r²SCAN+rVV10 run on BaCaTe2 (Pmmn, orthorhombic) finished: gap slope with pressure = -64.5 meV/GPa, calculated gap slope with log volume = 2.34 eV, calculated least direct gap slope with log volume = 2.34 eV, hydrostatic bulk modulus = 36.2 GPa
DFT-r2SCAN run on FePTe (P21/c, monoclinic) finished: gap slope with pressure = 15.2 meV/GPa, calculated gap slope with log volume = -1.96 eV, calculated least direct gap slope with log volume = -1.43 eV, hydrostatic bulk modulus = 129 GPa
r²SCAN+rVV10 run on C7H5CuN5O3 (P-1) finished: gap slope with pressure = -9.3 meV/GPa, calculated gap slope with log volume = 0.13 eV, calculated least direct gap slope with log volume = 0.17 eV, log moment slope with log volume = 0.04, hydrostatic bulk modulus = 13.9 GPa
r²SCAN+rVV10 run on AgVP2Se6 (P1, triclinic) finished: gap slope with pressure = -59.2 meV/GPa, calculated gap slope with log volume = 1.52 eV, calculated least direct gap slope with log volume = 0.53 eV, log moment slope with log volume = 0.10, hydrostatic bulk modulus = 25.6 GPa
DFT-r2SCAN run on Ca2PdF6 (Cmce) finished: gap slope with pressure = 6.1 meV/GPa, calculated gap slope with log volume = -0.51 eV, calculated least direct gap slope with log volume = -0.63 eV, hydrostatic bulk modulus = 84.6 GPa
r²SCAN+rVV10 run on V2O5 (Pnma) finished: gap slope with pressure = -6.9 meV/GPa, calculated gap slope with log volume = 0.15 eV, calculated least direct gap slope with log volume = -0.26 eV, hydrostatic bulk modulus = 21.9 GPa; vs measured: V2O5 (Pmmn): bulk modulus 50 GPa
DFT-r2SCAN run on KAlMo2O8 (P-3m1, trigonal) finished: gap slope with pressure = 3.7 meV/GPa, calculated gap slope with log volume = -0.13 eV, calculated least direct gap slope with log volume = -0.13 eV, hydrostatic bulk modulus = 34.3 GPa
DFT-r2SCAN run on BaSbF7 (P-1, triclinic) finished: gap slope with pressure = -77.8 meV/GPa, calculated gap slope with log volume = 2.33 eV, calculated least direct gap slope with log volume = 2.32 eV, hydrostatic bulk modulus = 29.9 GPa
r²SCAN+U+rVV10 run on Rb3CrBr6 (R-3c) finished: gap slope with pressure = -6.8 meV/GPa, calculated gap slope with log volume = 0.07 eV, calculated least direct gap slope with log volume = -0.01 eV, log moment slope with log volume = 0.06, hydrostatic bulk modulus = 10.2 GPa
r²SCAN+U run on LiMnVF6 (P42nm, tetragonal) finished: gap slope with pressure = -5.7 meV/GPa, calculated gap slope with log volume = 0.43 eV, calculated least direct gap slope with log volume = 0.29 eV, log moment slope with log volume = 0.04, hydrostatic bulk modulus = 75.6 GPa
DFT-r2SCAN run on CsK2Ho(PO4)2 (P-3m1, trigonal) (remark: 4f levels left out) finished: gap slope with pressure = 108 meV/GPa, calculated gap slope with log volume = -6.09 eV, calculated least direct gap slope with log volume = -6.03 eV, hydrostatic bulk modulus = 56.4 GPa
r²SCAN+rVV10 run on MnGe6Se8 (R-3, rhombohedral) finished: gap slope with pressure = -165 meV/GPa, calculated gap slope with log volume = 3.75 eV, calculated least direct gap slope with log volume = 3.35 eV, log moment slope with log volume = -0.09, hydrostatic bulk modulus = 22.7 GPa
r²SCAN+U run on Mn2TiSnO6 (R3) finished: gap slope with pressure = 3.2 meV/GPa, calculated gap slope with log volume = -0.59 eV, calculated least direct gap slope with log volume = -0.52 eV, log moment slope with log volume = 0.08, hydrostatic bulk modulus = 184 GPa
DFT-r2SCAN run on CdZnO2 (Pna21, orthorhombic) finished: gap slope with pressure = 2.9 meV/GPa, calculated gap slope with log volume = -0.37 eV, calculated least direct gap slope with log volume = -0.37 eV, hydrostatic bulk modulus = 127 GPa
DFT-r2SCAN run on Ca5(AsO4)3F (P-1) finished: gap slope with pressure = 46.2 meV/GPa, calculated gap slope with log volume = -3.67 eV, calculated least direct gap slope with log volume = -3.25 eV, hydrostatic bulk modulus = 79.4 GPa
r²SCAN+rVV10 run on RbGdSe2 (R-3m, rhombohedral) finished: gap slope with pressure = -52.8 meV/GPa, calculated gap slope with log volume = 2.13 eV, calculated least direct gap slope with log volume = 1.68 eV, log moment slope with log volume = 0.01, hydrostatic bulk modulus = 40.4 GPa